Simulation summary

With DFT-r2SCAN, we obtain for a Zn atom (bonded to 4 O; 2.87 Å from the defect) at interstitial H (charge +1; as a hydroxyl; nearest metals Zn at 2.5 Å, Ga at 2.6 Å, In at 2.6 Å, Zn at 2.9 Å and In at 3.1 Å) in InGaZnO₄ (amorphous, quench rate = 270 K/ps) (remark: such values missed their lab check; a learned potential made the glass) a ⁶⁷Zn C_Q of 31.8 MHz and an asymmetry ηQ of the quadrupole coupling tensor of 0.75.

Calculations on the H–Au pair (neutral atoms, isolated) (lowest potential curve found, separated-atom asymptote set to zero) with scalar-relativistic r²SCAN (remark: not checked against measurements) yield a pair interaction energy at an interatomic distance of 0.07 Å of 8519.8 eV, a pair interaction energy at an interatomic distance of 0.1 Å of 4845.1 eV, a pair interaction energy at an interatomic distance of 0.125 Å of 3307.3 eV, a pair interaction energy at an interatomic distance of 0.15 Å of 2358.0 eV, a pair interaction energy at an interatomic distance of 0.2 Å of 1306.6 eV and a pair interaction energy at an interatomic distance of 0.25 Å of 798.0 eV.

Calculations on gaseous InCl2(OSiH3) (name: dichloro(siloxo)indium) with binary-encounter-Bethe (BEB) theory on Hartree-Fock orbitals with an ωB97M-V threshold (remark: not checked against measurements) yield a total electron-impact ionization cross section Q_ion(12 eV) of 0.193 Å², a total electron-impact ionization cross section Q_ion(15 eV) of 1.61 Å², a total electron-impact ionization cross section Q_ion(20 eV) of 5.08 Å², a total electron-impact ionization cross section Q_ion(30 eV) of 9.75 Å², a total electron-impact ionization cross section Q_ion(50 eV) of 13.7 Å² and a total electron-impact ionization cross section Q_ion(70 eV) of 14.6 Å².

With RPBE//rev-vdW-DF2, we obtain for the reaction Rh(Me-amd)(CO)2(g) + 9/4 O2(g) → Rh(s) + 2 CO2(g) + 2 HCN(g) + 2 CO(g) + 3 H2(g) + 1/2 H2O(g) (Me-amd: N,N'-dimethylacetamidinate) (remark: this method missed its lab check, putting depositions too far uphill) an E_elec(products) − E_elec(reactants) of -4.56 eV, a Gibbs free energy of reaction at 200 °C and 1 bar partial pressure of each gas of -9.31 eV, a Gibbs free energy of reaction at 300 °C and 1 bar partial pressure of each gas of -10.13 eV and a Gibbs free energy of reaction at 400 °C and 1 bar partial pressure of each gas of -10.95 eV.